DFT results

When Zn3Cd3S2Se4 in #8 is calculated with HSE06, the theoretical direct gap E_g,dir is 2.032 eV.